Computed values

W 2-mer on Si(111) with a complete CH3 termination of one CH3 on every top Si atom, most stable structure located, not reacted with the substrate | r2SCAN+rVV10 (remark: this method missed its lab check) | E_form per atom (vs. bulk metal): 6.19 eV | cluster binding energy per atom with respect to atoms in vacuum (> 0 if bound): 2.17 eV
gaseous RuOBr2, name: dibromooxoruthenium | binary-encounter-Bethe (BEB) theory on Hartree-Fock orbitals with an ωB97M-V threshold (remark: not checked against measurements; Hartree-Fock's electronic state may differ from DFT's; a ground state's spin is unsure) | σ_ion (total, electron impact, 70 eV): 12.7 Å² | σ_ion (total, electron impact, 100 eV): 12.3 Å² | σ_ion (total, electron impact, 200 eV): 9.82 Å² | σ_ion (total, electron impact, 500 eV): 5.81 Å² | σ_ion (total, electron impact, 1000 eV): 3.54 Å²